Computed values

Compound; Space group; Theory; Computed direct band gap [eV]; Crystallographic density Dx [g/cm3]; ΔE vs. competing phases [meV/atom]
weberite-type Y₃TaO₇; C222₁, orthorhombic; HSE06 hybrid DFT; 5.45; 6.37; -11